formula, space group, functional, remark, E_form [eV atom⁻¹], experimental value
Zr2In, C2/m, r2SCAN meta-GGA, -, -0.31, -
Cr2 Mo1 W3, "P4/mmm, no. 123", r2SCAN+rVV10, -, 0.12, -
Al5 Ni1 Pd4, "P4/mmm, no. 123", BEEF-vdW, doubtful: it includes the strain energy of another functional's geometry, -0.78, -
Ba1 Pt1 Sr1 Zn1, "R3m, no. 160", rMS-RPBEl, doubtful: it includes the strain energy of another functional's geometry, -0.54, -
LaCuS2, P3m1, r2SCAN+rVV10, -, -1.63, -
Au1 O1 Rb1, "I4/mmm, no. 139", DFT (PBEsol), -, -0.83, -
Ag1 F2, "I4/mcm, no. 140", r2SCAN meta-GGA, -, -1.31, "Ag1 F2 (Pbca): formation enthalpy -354 kJ/mol, or -1.22 eV/atom (298.15 K)"
S4 V5, "I4/m, no. 87", MS1, doubtful: it includes the strain energy of another functional's geometry, -0.92, -